Boltzmann equation in PET-OMAD (on a structure that the potential relaxed and DFT didn't) gives MgTi2O3 (space group R-3m) (temperature: 300) an average κL at room temperature (MLIP, BTE) of 24.10 W/(m·K), a largest principal value of the lattice thermal conductivity tensor at room temperature (machine learning interatomic potential, phonon BTE) of 28.80 W/(m·K), a lattice thermal conductivity along the least conductive direction at room temperature (BTE, machine-learned potential) of 14.7 W/(m·K), a max-to-min anisotropy ratio of the phonon thermal conductivity at room temperature from BTE calculations with a machine-learned force field of 1.96, a MLIP-BTE average κ_lat at room temperature with no isotope scattering of 26.50 W/(m·K) and a mode-averaged relative phonon linewidth ⟨Γ/ω⟩ (MLFF + BTE, 300 K) of 0.6 %.

Boltzmann equation in PET-MAD, on a structure that the potential relaxed and DFT didn't predicts that CuInGe2P4 (space group I-4) (temperature: 300) has an average κL at room temperature (MLIP, BTE) of 21.25 W/(m·K), a largest principal value of the lattice thermal conductivity tensor at room temperature (machine learning interatomic potential, phonon BTE) of 22.01 W/(m·K), a lattice thermal conductivity along the least conductive direction at room temperature (BTE, machine-learned potential) of 19.74 W/(m·K), a max-to-min anisotropy ratio of the phonon thermal conductivity at room temperature from BTE calculations with a machine-learned force field of 1.12, a MLIP-BTE average κ_lat at room temperature with no isotope scattering of 21.80 W/(m·K) and a mode-averaged relative phonon linewidth ⟨Γ/ω⟩ (MLFF + BTE, 300 K) of 0.7 %.

Boltzmann equation in PET-MAD (on a structure that the potential relaxed and DFT didn't) predicts that SrZn2N2 (space group P-3m1) (temperature: 300, grain: 50) has an average κL at room temperature (MLIP, BTE) of 8.70 W/(m·K), a largest principal value of the lattice thermal conductivity tensor at room temperature (machine learning interatomic potential, phonon BTE) of 9.10 W/(m·K), a lattice thermal conductivity along the least conductive direction at room temperature (BTE, machine-learned potential) of 8.60 W/(m·K), a max-to-min anisotropy ratio of the phonon thermal conductivity at room temperature from BTE calculations with a machine-learned force field of 1.07, a MLIP-BTE average κ_lat at room temperature with no isotope scattering of 9.00 W/(m·K) and a mode-averaged relative phonon linewidth ⟨Γ/ω⟩ (MLFF + BTE, 300 K) of 3.0 %.

Boltzmann equation in PET-MAD (on a structure that the potential relaxed and DFT didn't) gives KRhO2 (space group P63/mmc) (temperature: 300) an average κL at room temperature (MLIP, BTE) of 37.50 W/(m·K), a largest principal value of the lattice thermal conductivity tensor at room temperature (machine learning interatomic potential, phonon BTE) of 50.60 W/(m·K), a lattice thermal conductivity along the least conductive direction at room temperature (BTE, machine-learned potential) of 11.3 W/(m·K), a max-to-min anisotropy ratio of the phonon thermal conductivity at room temperature from BTE calculations with a machine-learned force field of 4.48, a MLIP-BTE average κ_lat at room temperature with no isotope scattering of 39.00 W/(m·K) and a mode-averaged relative phonon linewidth ⟨Γ/ω⟩ (MLFF + BTE, 300 K) of 0.5 %.

Boltzmann equation in PET-MAD (on a structure that the potential relaxed and DFT didn't) predicts that KMgScF6 (space group F-43m) (temperature: 300) has an average κL at room temperature (MLIP, BTE) of 5.10 W/(m·K), a largest principal value of the lattice thermal conductivity tensor at room temperature (machine learning interatomic potential, phonon BTE) of 5.10 W/(m·K), a lattice thermal conductivity along the least conductive direction at room temperature (BTE, machine-learned potential) of 5.10 W/(m·K), a max-to-min anisotropy ratio of the phonon thermal conductivity at room temperature from BTE calculations with a machine-learned force field of 1.00, a MLIP-BTE average κ_lat at room temperature with no isotope scattering of 5.20 W/(m·K) and a mode-averaged relative phonon linewidth ⟨Γ/ω⟩ (MLFF + BTE, 300 K) of 3.0 %.

Boltzmann equation in PET-MAD, on a structure that the potential relaxed and DFT didn't predicts that Li2GeSeS2 (space group Cmc21) (temperature: 300) has an average κL at room temperature (MLIP, BTE) of 7.01 W/(m·K), a largest principal value of the lattice thermal conductivity tensor at room temperature (machine learning interatomic potential, phonon BTE) of 11.88 W/(m·K), a lattice thermal conductivity along the least conductive direction at room temperature (BTE, machine-learned potential) of 3.68 W/(m·K), a max-to-min anisotropy ratio of the phonon thermal conductivity at room temperature from BTE calculations with a machine-learned force field of 3.23, a MLIP-BTE average κ_lat at room temperature with no isotope scattering of 7.18 W/(m·K) and a mode-averaged relative phonon linewidth ⟨Γ/ω⟩ (MLFF + BTE, 300 K) of 2.0 %.

Boltzmann equation in PET-MAD, on a structure that the potential relaxed and DFT didn't gives Ca2CuBe2As3 (space group P3m1) (temperature: 300) an average κL at room temperature (MLIP, BTE) of 7.22 W/(m·K), a largest principal value of the lattice thermal conductivity tensor at room temperature (machine learning interatomic potential, phonon BTE) of 9.07 W/(m·K), a lattice thermal conductivity along the least conductive direction at room temperature (BTE, machine-learned potential) of 3.52 W/(m·K), a max-to-min anisotropy ratio of the phonon thermal conductivity at room temperature from BTE calculations with a machine-learned force field of 2.58, a MLIP-BTE average κ_lat at room temperature with no isotope scattering of 7.30 W/(m·K) and a mode-averaged relative phonon linewidth ⟨Γ/ω⟩ (MLFF + BTE, 300 K) of 1.2 %.

Boltzmann equation in PET-MAD, on a structure that the potential relaxed and DFT didn't gives CuAl2SiP3Se (space group Pmn21) (temperature: 300) an average κL at room temperature (MLIP, BTE) of 11.12 W/(m·K), a largest principal value of the lattice thermal conductivity tensor at room temperature (machine learning interatomic potential, phonon BTE) of 11.99 W/(m·K), a lattice thermal conductivity along the least conductive direction at room temperature (BTE, machine-learned potential) of 10.62 W/(m·K), a max-to-min anisotropy ratio of the phonon thermal conductivity at room temperature from BTE calculations with a machine-learned force field of 1.13, a MLIP-BTE average κ_lat at room temperature with no isotope scattering of 11.27 W/(m·K) and a mode-averaged relative phonon linewidth ⟨Γ/ω⟩ (MLFF + BTE, 300 K) of 1.1 %.

Boltzmann equation in PET-MAD, on a structure that the potential relaxed and DFT didn't gives barium tritelluride (BaTe3) (space group P-421m) (temperature: 300) an average κL at room temperature (MLIP, BTE) of 0.54 W/(m·K), a largest principal value of the lattice thermal conductivity tensor at room temperature (machine learning interatomic potential, phonon BTE) of 0.67 W/(m·K), a lattice thermal conductivity along the least conductive direction at room temperature (BTE, machine-learned potential) of 0.47 W/(m·K), a max-to-min anisotropy ratio of the phonon thermal conductivity at room temperature from BTE calculations with a machine-learned force field of 1.42, a MLIP-BTE average κ_lat at room temperature with no isotope scattering of 0.54 W/(m·K) and a mode-averaged relative phonon linewidth ⟨Γ/ω⟩ (MLFF + BTE, 300 K) of 4.1 %.

Boltzmann equation in PET-MAD, on a structure that the potential relaxed and DFT didn't gives LiP2 (space group C2/m) (temperature: 300) an average κL at room temperature (MLIP, BTE) of 4.20 W/(m·K), a largest principal value of the lattice thermal conductivity tensor at room temperature (machine learning interatomic potential, phonon BTE) of 8.78 W/(m·K), a lattice thermal conductivity along the least conductive direction at room temperature (BTE, machine-learned potential) of 1.75 W/(m·K), a max-to-min anisotropy ratio of the phonon thermal conductivity at room temperature from BTE calculations with a machine-learned force field of 5.02, a MLIP-BTE average κ_lat at room temperature with no isotope scattering of 4.22 W/(m·K) and a mode-averaged relative phonon linewidth ⟨Γ/ω⟩ (MLFF + BTE, 300 K) of 5.2 %.

Boltzmann equation in PET-MAD, on a structure that the potential relaxed and DFT didn't predicts that ThAl2As2Se2 (space group Cccm) (temperature: 300, grain: 50) has an average κL at room temperature (MLIP, BTE) of 3.72 W/(m·K), a largest principal value of the lattice thermal conductivity tensor at room temperature (machine learning interatomic potential, phonon BTE) of 4.13 W/(m·K), a lattice thermal conductivity along the least conductive direction at room temperature (BTE, machine-learned potential) of 3.20 W/(m·K), a max-to-min anisotropy ratio of the phonon thermal conductivity at room temperature from BTE calculations with a machine-learned force field of 1.29, a MLIP-BTE average κ_lat at room temperature with no isotope scattering of 3.75 W/(m·K) and a mode-averaged relative phonon linewidth ⟨Γ/ω⟩ (MLFF + BTE, 300 K) of 1.1 %.

Boltzmann equation in PET-MAD, on a structure that the potential relaxed and DFT didn't predicts that RbY(TeO3)2 (space group P21/c) (temperature: 300) has an average κL at room temperature (MLIP, BTE) of 0.77 W/(m·K), a largest principal value of the lattice thermal conductivity tensor at room temperature (machine learning interatomic potential, phonon BTE) of 1.01 W/(m·K), a lattice thermal conductivity along the least conductive direction at room temperature (BTE, machine-learned potential) of 0.63 W/(m·K), a max-to-min anisotropy ratio of the phonon thermal conductivity at room temperature from BTE calculations with a machine-learned force field of 1.60, a MLIP-BTE average κ_lat at room temperature with no isotope scattering of 0.77 W/(m·K) and a mode-averaged relative phonon linewidth ⟨Γ/ω⟩ (MLFF + BTE, 300 K) of 7.4 %.

Boltzmann equation in PET-MAD, on a structure that the potential relaxed and DFT didn't predicts that Ba2LaSbO6 (space group R-3) (temperature: 300) has an average κL at room temperature (MLIP, BTE) of 1.43 W/(m·K), a largest principal value of the lattice thermal conductivity tensor at room temperature (machine learning interatomic potential, phonon BTE) of 1.48 W/(m·K), a lattice thermal conductivity along the least conductive direction at room temperature (BTE, machine-learned potential) of 1.41 W/(m·K), a max-to-min anisotropy ratio of the phonon thermal conductivity at room temperature from BTE calculations with a machine-learned force field of 1.05, a MLIP-BTE average κ_lat at room temperature with no isotope scattering of 1.43 W/(m·K) and a mode-averaged relative phonon linewidth ⟨Γ/ω⟩ (MLFF + BTE, 300 K) of 4.3 %.

Boltzmann equation in PET-MAD, on a structure that the potential relaxed and DFT didn't gives CsSc2In3Te8 (space group C2/m) (temperature: 300) an average κL at room temperature (MLIP, BTE) of 0.46 W/(m·K), a largest principal value of the lattice thermal conductivity tensor at room temperature (machine learning interatomic potential, phonon BTE) of 0.67 W/(m·K), a lattice thermal conductivity along the least conductive direction at room temperature (BTE, machine-learned potential) of 0.32 W/(m·K), a max-to-min anisotropy ratio of the phonon thermal conductivity at room temperature from BTE calculations with a machine-learned force field of 2.13, a MLIP-BTE average κ_lat at room temperature with no isotope scattering of 0.46 W/(m·K) and a mode-averaged relative phonon linewidth ⟨Γ/ω⟩ (MLFF + BTE, 300 K) of 6.6 %.

Boltzmann equation in PET-MAD, on a structure that the potential relaxed and DFT didn't predicts that La4Y2O6Te3 (space group I4/mmm) (temperature: 300) has an average κL at room temperature (MLIP, BTE) of 8.33 W/(m·K), a MLIP-BTE average κ_lat at room temperature with no isotope scattering of 8.53 W/(m·K), a mode-averaged relative phonon linewidth ⟨Γ/ω⟩ (MLFF + BTE, 300 K) of 1.5 %, an off-diagonal fraction κOD/κL at room temperature (phonon Boltzmann transport, MLFF) of 2 %, a fractional four-phonon scattering rate Γ4/Γ_tot of heat-carrying phonons at room temperature from the Boltzmann transport equation (BTE) using an ML interatomic potential of 11 % and a Λ50 at room temperature (phonon BTE, MLIP) of 24.1 nm.

Boltzmann equation in PET-OMAD (on a structure that the potential relaxed and DFT didn't) gives Si2BAs (space group I-42d) (temperature: 300) an average κL at room temperature (MLIP, BTE) of 61.80 W/(m·K), a largest principal value of the lattice thermal conductivity tensor at room temperature (machine learning interatomic potential, phonon BTE) of 62.50 W/(m·K), a lattice thermal conductivity along the least conductive direction at room temperature (BTE, machine-learned potential) of 60.2 W/(m·K), a max-to-min anisotropy ratio of the phonon thermal conductivity at room temperature from BTE calculations with a machine-learned force field of 1.04, a MLIP-BTE average κ_lat at room temperature with no isotope scattering of 63.00 W/(m·K) and a mode-averaged relative phonon linewidth ⟨Γ/ω⟩ (MLFF + BTE, 300 K) of 0.3 %.

Boltzmann equation in PET-MAD, on a structure that the potential relaxed and DFT didn't predicts that TlLaSe2 (space group P63/mmc) (temperature: 300) has an average κL at room temperature (MLIP, BTE) of 0.97 W/(m·K), a largest principal value of the lattice thermal conductivity tensor at room temperature (machine learning interatomic potential, phonon BTE) of 1.17 W/(m·K), a lattice thermal conductivity along the least conductive direction at room temperature (BTE, machine-learned potential) of 0.58 W/(m·K), a max-to-min anisotropy ratio of the phonon thermal conductivity at room temperature from BTE calculations with a machine-learned force field of 2.02, a MLIP-BTE average κ_lat at room temperature with no isotope scattering of 0.98 W/(m·K) and a mode-averaged relative phonon linewidth ⟨Γ/ω⟩ (MLFF + BTE, 300 K) of 3.6 %.

Boltzmann equation in PET-MAD, on a structure that the potential relaxed and DFT didn't predicts that BaBiO2Cl (space group Cmcm) (temperature: 300) has an average κL at room temperature (MLIP, BTE) of 3.39 W/(m·K), a largest principal value of the lattice thermal conductivity tensor at room temperature (machine learning interatomic potential, phonon BTE) of 5.83 W/(m·K), a lattice thermal conductivity along the least conductive direction at room temperature (BTE, machine-learned potential) of 1.09 W/(m·K), a max-to-min anisotropy ratio of the phonon thermal conductivity at room temperature from BTE calculations with a machine-learned force field of 5.34, a MLIP-BTE average κ_lat at room temperature with no isotope scattering of 3.41 W/(m·K) and a mode-averaged relative phonon linewidth ⟨Γ/ω⟩ (MLFF + BTE, 300 K) of 2.9 %.

Boltzmann equation in PET-MAD, on a structure that the potential relaxed and DFT didn't predicts that Cs2NaPO4 (space group P21/m) (temperature: 300) has an average κL at room temperature (MLIP, BTE) of 0.93 W/(m·K), a largest principal value of the lattice thermal conductivity tensor at room temperature (machine learning interatomic potential, phonon BTE) of 1.11 W/(m·K), a lattice thermal conductivity along the least conductive direction at room temperature (BTE, machine-learned potential) of 0.72 W/(m·K), a max-to-min anisotropy ratio of the phonon thermal conductivity at room temperature from BTE calculations with a machine-learned force field of 1.54, a MLIP-BTE average κ_lat at room temperature with no isotope scattering of 0.93 W/(m·K) and a mode-averaged relative phonon linewidth ⟨Γ/ω⟩ (MLFF + BTE, 300 K) of 5.3 %.

Boltzmann equation in PET-MAD, on a structure that the potential relaxed and DFT didn't predicts that BaMg2Sb2 (space group P-3m1) (temperature: 300, grain: 50) has an average κL at room temperature (MLIP, BTE) of 5.78 W/(m·K), a largest principal value of the lattice thermal conductivity tensor at room temperature (machine learning interatomic potential, phonon BTE) of 5.86 W/(m·K), a lattice thermal conductivity along the least conductive direction at room temperature (BTE, machine-learned potential) of 5.62 W/(m·K), a max-to-min anisotropy ratio of the phonon thermal conductivity at room temperature from BTE calculations with a machine-learned force field of 1.04, a MLIP-BTE average κ_lat at room temperature with no isotope scattering of 5.87 W/(m·K) and a mode-averaged relative phonon linewidth ⟨Γ/ω⟩ (MLFF + BTE, 300 K) of 1.0 %.

Boltzmann equation in PET-MAD, on a structure that the potential relaxed and DFT didn't gives Na2PSe3 (space group C2/m) (temperature: 300) an average κL at room temperature (MLIP, BTE) of 0.80 W/(m·K), a largest principal value of the lattice thermal conductivity tensor at room temperature (machine learning interatomic potential, phonon BTE) of 0.98 W/(m·K), a lattice thermal conductivity along the least conductive direction at room temperature (BTE, machine-learned potential) of 0.58 W/(m·K), a max-to-min anisotropy ratio of the phonon thermal conductivity at room temperature from BTE calculations with a machine-learned force field of 1.69, a MLIP-BTE average κ_lat at room temperature with no isotope scattering of 0.80 W/(m·K) and a mode-averaged relative phonon linewidth ⟨Γ/ω⟩ (MLFF + BTE, 300 K) of 4.5 %.

Boltzmann equation in PET-MAD, on a structure that the potential relaxed and DFT didn't gives lanthanum oxytelluride (La2O2Te) (space group I4/mmm) (temperature: 300) an average κL at room temperature (MLIP, BTE) of 9.12 W/(m·K), a largest principal value of the lattice thermal conductivity tensor at room temperature (machine learning interatomic potential, phonon BTE) of 11.23 W/(m·K), a lattice thermal conductivity along the least conductive direction at room temperature (BTE, machine-learned potential) of 4.89 W/(m·K), a max-to-min anisotropy ratio of the phonon thermal conductivity at room temperature from BTE calculations with a machine-learned force field of 2.30, a MLIP-BTE average κ_lat at room temperature with no isotope scattering of 9.30 W/(m·K) and a mode-averaged relative phonon linewidth ⟨Γ/ω⟩ (MLFF + BTE, 300 K) of 1.4 %.

Boltzmann equation in PET-MAD, on a structure that the potential relaxed and DFT didn't predicts that PtAlF7 (space group Imma) (temperature: 300) has an average κL at room temperature (MLIP, BTE) of 3.23 W/(m·K), a largest principal value of the lattice thermal conductivity tensor at room temperature (machine learning interatomic potential, phonon BTE) of 3.98 W/(m·K), a lattice thermal conductivity along the least conductive direction at room temperature (BTE, machine-learned potential) of 1.84 W/(m·K), a max-to-min anisotropy ratio of the phonon thermal conductivity at room temperature from BTE calculations with a machine-learned force field of 2.16, a MLIP-BTE average κ_lat at room temperature with no isotope scattering of 3.24 W/(m·K) and a mode-averaged relative phonon linewidth ⟨Γ/ω⟩ (MLFF + BTE, 300 K) of 2.9 %.

Boltzmann equation in PET-MAD, on a structure that the potential relaxed and DFT didn't predicts that K4HgAs2 (space group R-3m) (temperature: 300) has an average κL at room temperature (MLIP, BTE) of 0.94 W/(m·K), a largest principal value of the lattice thermal conductivity tensor at room temperature (machine learning interatomic potential, phonon BTE) of 0.97 W/(m·K), a lattice thermal conductivity along the least conductive direction at room temperature (BTE, machine-learned potential) of 0.92 W/(m·K), a max-to-min anisotropy ratio of the phonon thermal conductivity at room temperature from BTE calculations with a machine-learned force field of 1.05, a MLIP-BTE average κ_lat at room temperature with no isotope scattering of 0.94 W/(m·K) and a mode-averaged relative phonon linewidth ⟨Γ/ω⟩ (MLFF + BTE, 300 K) of 4.5 %.